## Cd₄La₃YPd₈ (space group R3̄m)
DFT (r2SCAN) results
DOS near E_F (about ±0.4 eV): 0.452 states/eV per atom

## CoNiCuAl₂ (space group P3m1)
HLE17 results
DOS near E_F (about ±0.2 eV): 0.526 states/eV per atom

## AlSr₂NbO₆ (space group I4/mmm), P4/mmm-ordered, unlike-pair fraction 100%
SevenNet-l3i5 (machine-learned potential) results
E_form: -2.95 eV atom⁻¹

## ordered ScTe₀.₇₅Se₀.₂₅ (space group Fm3̄m)
DFT (r2SCAN) results
DOS near E_F (about ±0.4 eV): 0.732 states/eV per atom

## ordered Nb₀.₇₅Ta₀.₂₅Ti (space group P4/mmm), using the Nb₃TaMo₄ cell parameters
DFT (LDA) results
DOS near E_F (about ±0.2 eV): 1.850 states/eV per atom

## Mg7S5Se2 (space group R-3m)
MACE-MPA-0 (machine-learned potential) results
cell volume per atom: 18.6 Å^3/atom

## Ti₂CrCoPt₂Al₂ (space group Pmmm)
DFT (PBEsol) results
largest Al–ligand distance in the first coordination shell: 3.107 Å

## RbSc₅Te₄Se₄ (space group Cm), +2.4% (001) biaxial strain
CHGNet 0.3.0+D3(BJ) (machine-learned potential) results
cell volume per atom: 27.5 Å^3/atom

## PrAuO₃ (space group R3̄c)
SevenNet-0 (machine-learned potential) results
lowest ω_opt(Γ) (< 0 if imaginary): -145.1 cm⁻¹

## ordered In₀.₈₇₅Al₀.₁₂₅As (space group Pmm2), using the In₇AlSb₈ cell parameters
DFT (PBEsol) results
remark: doubtful: a control may not isolate what it is meant to, or may not be quite as described
DOS near E_F (about ±0.4 eV): 0.425 states/eV per atom

## Pd2AuCuSn4 (space group P312)
MACE-MPA-0 (machine-learned potential) results
Hill shear modulus: 21.31 GPa
VRH-averaged elastic modulus E: 58.79 GPa
highest phonon frequency at q = 0 for the cell used in the calculation: 201.9 cm⁻¹
energy per atom referenced to the P3̄m1 atomic arrangement: 8.095 meV per atom
ν_VRH: 0.379
longitudinal sound speed in the polycrystalline material: 3.437 km s⁻¹

## Co4Ge (space group C2/c), no spin
DFT (r2SCAN) results
cell volume per atom: 10.8 Å^3/atom

## Ti₃S₃Se₂Te (space group P3m1)
r2SCAN+D3(BJ) results
E_form: -1.35 eV atom⁻¹

## Zr₃Pt₄As₄ (space group I4̄2m)
r2SCAN+D3(BJ) results
conduction-band effective mass: 0.18 m₀

## VPt₂Ge (space group I4/mmm), using the VNi₂Ge cell parameters
DFT (r2SCAN) results
DOS near E_F (about ±0.2 eV): 0.472 states/eV per atom
⟨v_F⟩: 4.277 10⁵ m/s
spin polarisation near the Fermi level: 13.80 %
max. atomic spin moment m_s: 1.300 μ_B

## USrO4 (space group R-3m)
revTPSS results
cell volume per atom: 13.8 Å^3/atom